## PbCdBr$_4$ [P2$_1$2$_1$2$_1$, orthorhombic]
r2SCAN+rVV10 results
net magnetic moment: 0.00 μB/atom

## NaMnGe$_2$O$_6$ [C2/c, monoclinic]
DFT-HSE06 results
remark: the magnetic order is undecided
net magnetic moment: 0.40 μB/atom